- thermal ALD of Ru films on a Ru(0001) substrate by alternating pulses of Ru(η4-C4H6)(η6-C6H5Et) and HCOOH, doses: 10 Pa for 2 s then 100 Pa for 10 s, with 5 s purges, PhEt: ethylbenzene: a mean-field microkinetic model on r²SCAN+rVV10//rev-vdW-DF2 (worse than guessing on published processes) (remark: this model missed its lab check; the precursor already loosens a ligand as it lands; the model has no sink for the precursor's carbon, so any that stays limits growth; self-limited growth, with solid C favoured) net growth per cycle (GPC) of Ru at 400 °C 1.5 atoms/nm²
- 4H-carborundum in P63mc, no. 186, Te_C center, lattice site of multiplicity 2 and Wyckoff letter a, bonded to 4 Si, bond lengths averaging 1.89 Å: r2SCAN meta-GGA (remark: this charge state isn't settled) d_NN(Te–Si) at q = +2 2.34 angstrom, off-center distance of the Te dopant, charge state +2 0.09 angstrom, d_NN(Te–Si) at q = 0 2.34 angstrom, off-center distance of the Te dopant, charge state 0 0.05 angstrom
- originally adsorbate-free (111) facet of bixbyite Y2O3 after an uptake of 0.5 HCl per nm², cell area 1.94 nm²: HSE06//r²SCAN+rVV10 change in vacuum level on surface modification, aligned to the potential in the slab interior 0.06 eV
- a-InGaZnO (In:Ga:Zn = 1:3:2), Ga atom (bonded to 4 O; 3.28 Å from the defect) at interstitial H (charge -1; as H on metal; nearest metals Zn at 1.7 Å, Zn at 1.7 Å, Zn at 2.4 Å, Zn at 3.1 Å and In at 3.1 Å): HSE06 on r²SCAN geometries (remark: such values missed their lab check; a learned potential made the glass; usually not the lowest form at this charge) nuclear quadrupole coupling constant C_Q of ⁷¹Ga -24.7 MHz
- B at the Mo(110)/TiN(111) coincidence interface with Ti-terminated TiN, solute coverage 1 atom per 0.98 nm², 14:13 coincidence cell, 0.8° rotation, TiN strained 0.2% and -2.7%: RPBE (remark: not checked against measurements; an idealized interface, with no sites tried inside the TiN) lowest segregation energy, referenced to an interstitial site in bulk Mo (negative values favour segregation) -1.73 eV
- gaseous SnCl3(OPh), name: trichloro(phenoxo)tin: ωB97M-V without VV10//ωB97X-D3(BJ) magnitude of the dipole moment 1.16 D
- tetragonal P42/nmc Hf0.5Zr0.5O2 with Ga and Nb substituting 12.5% and 12.5% of the cations, respectively, 0 GPa, Hf12Zr12Ga4Nb4O64 quasirandom supercell, single configuration: GGA-PBEsol (remark: not checked against measurements; the tetragonal cell is distorted, and is tetragonal only on average) smallest pseudocubic lattice constant 5.015 angstrom, intermediate pseudocubic lattice parameter 5.028 angstrom, maximum pseudocubic lattice parameter 5.253 angstrom
- CH2CHCC adsorbed on Si-terminated PtSi(011) (axes b < a < c): rev-vdW-DF2 (remark: this method missed its lab check; the surface itself rearranges) formation energy referenced to gas-phase CH4 and H2 5.38 eV
- cubic rocksalt (B1) GaN with zinc and hafnium substituting 8.33% and 8.33% of the cations, respectively, 0 GPa, Ga40Zn4Hf4N48 quasirandom supercell, single configuration: r2SCAN meta-GGA (remark: the same calculation in r2SCAN+rVV10 missed its lab check) energy relative to the wurtzite phase 745.6 meV per formula unit
- methylated a-SiO2 representing SiOCH, with surface densities of 2.8 nm⁻² for Si-CH3 and 1.4 nm⁻² for OH, H2 adsorbed on a full inhibitor layer of hexamethyldisilazane (bound by SiMe3(NHSiMe3) + H* → SiC3H9* + SiC3H11N; 0.7 per nm²), supercell area of 1.45 nm²: transition-state theory on r²SCAN+rVV10 (remark: this method missed its lab check on layers' densities and losses; one patch of a glass that a learned potential made; the slab may have a lower form) log10 of the rate coefficient for molecular desorption in s⁻¹ at 350 °C 13.0, log10 of the rate coefficient for molecular desorption in s⁻¹ at 450 °C 12.9
- titanium mononitride in Fm-3m, no. 225, step along [010] on the (100) surface, 4-fold coordinated N atom (neighbors within 2.53 Å) on the stepped (301) surface with 6.3 Å wide terraces and unreconstructed single-layer steps: GGA-PBEsol z − z_bulk (z along the outward normal of the vicinal surface) 0.03 angstrom, average relative bond-length change Δd/d_bulk -0.5 %
- an adatom of O on free-standing monolayer antimonene (buckled honeycomb): r²SCAN+rVV10 q at E_F = E_VBM + E_g/2 0.00 e
- reduced-density amorphous InGaZnO4 (ρ = 5.53 g cm⁻³), O atom (bonded to 2 Ga and 1 Zn at 1.87 to 1.97 Å), pristine, quenched model 3: LAK on r²SCAN geometries (remark: such values missed their lab check; a learned potential made the glass) electric quadrupole coupling constant C_Q of the O-17 nucleus 4.61 MHz
- F/a-Al2O3 at 7.2 F atoms nm⁻², F atom (bonded to B, and to Al of the surface; one of 2 alike) of intact adsorbed BF3, 0.90 nm⁻² coverage: r²SCAN on r²SCAN+rVV10 geometries (remark: one small patch, and a learned potential made the glass; the surface is metastable, as it has a lower form; a bond of the surface opens) F Bader charge (ground state) -0.86 e, F Bader charge (core-hole state, incl. hole charge) -0.05 e, Bader electron gain ΔN of the adsorbate in response to core ionization (overestimates the transferred charge) 0.15, peak-to-peak variation of the initial-state fluorine 1s shift among like atoms 0.26 eV
- gas-phase dissociative electron attachment e⁻ + tBu-dad → (CH3)3CNCHCHNC(CH2)(CH3)2 + H⁻, parent molecule: 1,4-di-tert-butyl-1,4-diazabutadiene: B2GP-PLYP-D3(BJ)//ωB97X-D3(BJ) (remark: not checked against measurements) thermodynamic threshold energy at 0 K 3.74 eV
- a-InGaZnO (In:Ga:Zn = 1:2:1), In atom (with a share of the trapped electrons; neighbours O at 2.10, 2.16 and 2.35 Å; nearest metal Zn at 2.76 Å; 2.58 Å from the defect) at interstitial H (charge -1; as a hydroxyl; nearest metals Ga at 2.4 Å, Zn at 2.5 Å, Zn at 2.5 Å, In at 2.6 Å and Ga at 2.8 Å): LAK on r²SCAN geometries (remark: such values missed their lab check, which had only other elements; a learned potential made the glass; metals trap two of the electrons, and in HSE06 such forms are almost never as stable as charge +1) quadrupole coupling constant C_Q of ¹¹⁵In 411 MHz, quadrupolar asymmetry 0.84
- the aqueous equilibrium [NiCl2(H2O)4] ⇌ [NiCl2(OH)(H2O)3]⁻ + H⁺: ωB97M-V/C-PCM//B3LYP-D4 with no outer waters and a literature proton hydration energy (remark: the same calculation in ωB97M-V/SMD missed its lab check) pKa (25 °C) 13.4
- one Co atom on free-standing pristine monolayer h-BN, at 6% biaxial tension: HSE06+rVV10 on r²SCAN+rVV10 geometries (remark: not checked against measurements; assumes that the spin changes freely) activation energy for penetration of the sheet from the site where it lands 2.35 eV
- reaction RuBr(CO)2⁺(g) → Ru(CO)2⁺(g) + Br(g): ωB97M-V//ωB97X-D3(BJ) (remark: not checked against measurements) ΔE of dissociation at 0 K 2.06 eV
- gas-phase dissociative ionization e⁻ + AlEtCl → AlCl + C2H5⁺ + 2 e⁻: r²SCAN-D4//ωB97X-D3(BJ) (remark: not checked against measurements) thermodynamic threshold energy at 0 K 9.63 eV
- a free-standing (001) film of 6 cation layers cut from monoclinic (P21/c) Hf0.5Zr0.5O2, Hf and Zr in alternate planes, 2×1 cell, bare: r²SCAN+rVV10 (remark: not checked against measurements; the k-mesh can miss a band edge) χ (from bulk CBM, face with higher E_vac) 3.95 eV, electron affinity from the bulk CBM at the surface with the lower vacuum level 3.47 eV
- an O vacancy in a stack of orthorhombic Hf0.5Zr0.5O2 between W(001) electrodes, 1.9 Å from the electrode's outer plane at interface 2, at a site bonded to 1 W + 2 Zr, 7.5×10¹³ per cm²: HSE06 hybrid DFT (remark: one site in one model; only its sign was checked against measurements) electron injection barrier shift (positive = EWF increase) -0.08 eV
- dissociation of adsorbed MoF4 into MoF3* and F* on Si-terminated Mo3Si(110): harmonic transition-state theory on optB88-vdW//rev-vdW-DF2 (remark: the same calculation in rev-vdW-DF2 missed its lab check on barriers; a bond is so stretched that an adsorbate may be little more than its pieces) log10 of the forward rate coefficient in s⁻¹ at 200 °C 11.2, log10 of the forward rate coefficient in s⁻¹ at 300 °C 11.4, log10 of the forward rate coefficient in s⁻¹ at 400 °C 11.6
- gaseous Zn(hmds)2, from the crystal with space group P21/c, 4 formula units per primitive cell: rev-vdW-DF2 net dipole moment 0.02 D, lowest harmonic wavenumber 7 cm-1, d_avg(Zn–N) 1.822 angstrom